Simulation summary

Task: estimate the r2SCAN result for ordered In0.125Ga0.875P0.625As0.375 in Cm, #8.
Answer: lattice constant a 25.92 Å, lattice constant b 3.948 Å, lattice constant c 6.850 Å and β of the conventional cell 95.09 °

Q: What does r2SCAN give for Ti3Nb3Si4 (titanium niobium silicide) in Amm2, #38?
A: The density of states within about 0.4 eV of the Fermi level is 0.372 states/eV per atom.

Q: What does r2SCAN give for Ga substituting for In (site 6 of 7) in In7P5Sb2 in Cm (1 in 21)?
A: The lattice constant a is 7.429 Å, the lattice constant b is 4.280 Å, the lattice constant c is 24.79 Å, the mean distance from the doped site to its 4 nearest neighbours is 2.512 Å and the change in volume per atom is -1.064 %.

Q: What does PBEsol give for YCo2Ga2 in P4/nmm?
A: The lowest optical phonon at the zone centre (negative if imaginary) is 59.14 cm⁻¹.

Task: estimate the rev-vdW-DF2 result for a freestanding sheet of HfTaSSe3 in Pm, #6 (2-layer) (remark: doubtful).
Answer: work function 5.18 eV

Q: What does optB86b-vdW give for HfCuSiAs in P4/nmm, #129?
A: The density of states within about 0.2 eV of the Fermi level is 0.178 states/eV per atom.

Q: What does PBEsol+DMFT give for Fe(V) in L12 VRh3 (dopant: Fe, 25%)?
A: The largest lasting moment of a d shell in the paramagnet is 2.783 μB and the largest instantaneous moment of a d shell is 2.959 μB.

Q: What does SCAN+rVV10 give for FeNb2O6 (iron(II) niobate) in C2/m, #12?
A: The largest spin moment on one atom is 3.651 μB.
When FeNb2O6 (Pbcn) is measured, the ordered moment is 3.87 μB (for Fe, 4.2 K).

Task: estimate the r2SCAN+D3(BJ)-ATM result for the ordered Hg0.4Zn0.6Se0.6Te0.4 (0 1 0) surface in Cm, #8 (8.5 Å thin film).
Answer: ionization energy 5.58 eV

Task: estimate the PET-OMat-S (machine-learned potential) result for a neutral Au vacancy in CaAuZn3 in C2/c (30-atom cell, from the pure elements).
Answer: formation energy 1.52 eV

Task: estimate the HSE06 result for manganese aluminum oxide spinel in Fd-3m, #227 (remark: not the ground state).
Answer: elastic Debye temperature 705.7 K

Q: What does r2SCAN+D3(BJ) give for a freestanding sheet of NbWS3Se in P21/m, #11 (2-layer)?
A: The mean distance to the nearest neighbour is 2.436 Å, the height between the outermost atoms is 9.429 Å and the mean spacing of the layers is 6.125 Å.